Within PET-OMat-S (machine-learned potential), V<sub>2</sub>CuGa (P4/mmm) is found to have an average volume per atom of 13.3 Å³/atom.

NaCl-type SrO (under uniaxial strain of +1.5% in the [001] direction) was studied in DFT-LDA, where its strain energy E<sub>s</sub> equals 2.050 meV per atom and its σ<sub>uniaxial</sub> (tensile > 0) equals 2.604 GPa.

Within PET-MAD-S 1.6 (machine-learned potential), Ca<sub>2</sub>BrCl<sub>7</sub> (P1) is found to have a shear modulus (VRH average) of 8.30 GPa, a polycrystalline Young's modulus (Hill) of 21.44 GPa, a highest Γ-point phonon frequency of the simulation cell of 397.5 1/cm, an alloy formation enthalpy from the P-1 parent compounds CaCl<sub>4</sub> and CaBr<sub>4</sub> of 15.75 meV per atom, a VRH Poisson's ratio of 0.292 and an isotropic aggregate V<sub>P</sub> of 3.359 km s⁻¹.

Bi2Te3-type In2Te3 (R-3m) was studied in r²SCAN+rVV10 (remark: without LO-TO splitting), where its ω<sub>max</sub>(Γ) equals 155 1/cm.

Zn<sub>2</sub>SeCl<sub>2</sub> (P-3m1) was studied in rVV10 (remark: without LO-TO splitting), where its ω<sub>max</sub>(Γ) equals 249 1/cm.

TiS (P-6m2) was studied in DFT-LDA (remark: without LO-TO splitting), where its ω<sub>max</sub>(Γ) equals 398 1/cm.

Within DFT (PBEsol), Be<sub>5</sub>Ti (P6/mmm) is found to have an average volume per atom of 9.3 Å³/atom.

W2Nb2Te5Se3 (Pm) was studied in optB88-vdW, where its D(E) averaged from about 0.4 eV below to about 0.4 eV above E<sub>F</sub> equals 0.499 states/eV per atom.